Within band alignment (HSE06, as a correction to r2SCAN+rVV10), the (20-1) surface of TlCr3S5 (C2/m) (remark: about 0.4 eV more on a face of like energy) is found to have a limiting barrier from CdTe by HSE06 of -0.41 eV.

Within band alignment (HSE06, as a correction to r2SCAN+rVV10), a (001)-oriented Bi2O2Se surface (I4/mmm) (remark: about 0.6 eV less on a face of like energy) is found to have a limiting barrier from CdTe by HSE06 of -0.56 eV.

a (10-14)-oriented MgTiN2 surface (R-3m) was studied in band alignment (HSE06, as a correction to r2SCAN+rVV10), where its limiting barrier from CdTe by HSE06 equals -1.18 eV, its barrier for holes from CdTe by HSE06 at the most stable face equals -1.18 eV and its barrier for electrons from CdTe by HSE06 at the most stable face equals 0.89 eV.